Task: estimate the HSE result for a Fe_{Ti} center in anatase TiO2 (I4_1/amd) (total spin moment of 5 μB in the -1 charge state and 4 μB in the -2 charge state).
Answer: mass-weighted displacement ΔQ between the charge states (-1/-2) 0.96 amu^½ Å and largest displacement of an atom between the charge states (-1/-2) 0.07 Å

Task: estimate the ωB97X-D3(BJ) result for the transition state of the gas-phase reaction Hf(CH3)2Cp2 + HOSiH2OSiH2OH → Hf(OSiH2OSiH2OH)(CH3)2Cp + CpH (singlet path, step 2 of 2; path: direct proton transfer from the second OH; second reactant: a molecular model of a pair of neighbouring silanols; surface modeled: silica).
Answer: Hf-O distance (bond that the reaction forms) 2.27 Å, Hf-O Mayer bond order (bond that the reaction forms) 0.44, H-C distance (bond that the reaction forms) 1.11 Å, H-C Mayer bond order (bond that the reaction forms) 0.91, H-O distance (bond that the reaction forms) 1.22 Å and H-O Mayer bond order (bond that the reaction forms) 0.44